| crystal | space group | system | method | remark | result |
|---|---|---|---|---|---|
| CsBrF | I4/mmm | - | DFT-PBEsol | - | static dielectric constant ε0 9.6 |
| Ta₂WVP₄ | P3m1 | - | DFT-PBE | - | electronic DOS in a window of about ±0.2 eV centered on the Fermi energy 0.320 states/eV per atom |
| AlB₃N₄ | Imm2 | - | PBE+D3 | - | electron effective mass 0.94 m_e |
| Al₈P₂As₃Sb₃ | P3m1 | - | DFT-PBE | - | atomic volume 25.2 A^3/atom |
| La2ScAlO6 | P4/mmm | at 4 GPa | DFT-r2SCAN | - | hole effective mass mh* harmonically averaged over directions 0.758 m_e |
| BeTeO₄ | I-4 | +5.4% shear strain between [100] and [001] | DFT-r2SCAN | without LO-TO splitting | highest phonon wavenumber at q = 0 (without LO–TO splitting) 846 cm-1 |
| CdHg₄STe₄ | Imm2 | - | Stillinger-Weber (force field) | - | atomic volume 31.8 A^3/atom |
| ordered Ge₁.₅Si₁.₅N₄ | R3 | - | DFT-r2SCAN | - | electron effective mass 0.37 m_e |